First-principles data

CuNiCo2 [R3m], (11-20) facet, thickness t = 7.4 Å
functional: HSE06 hybrid DFT
total magnetic moment per atom: 1.21 μB/atom

ordered FeGa0.2Al0.8 [P4/mmm], (110) facet, thickness t = 4.0 Å
functional: r2SCAN meta-GGA
total magnetic moment per atom: 1.27 μB/atom

CrTaB4 [P6/mmm], (11-20) facet, thickness t = 4.6 Å
functional: r2SCAN meta-GGA
total magnetic moment per atom: 0.04 μB/atom

Ni3CoFe12 [Pm-3m]
functional: DFT (PBEsol)
total magnetic moment per atom: 2.15 μB/atom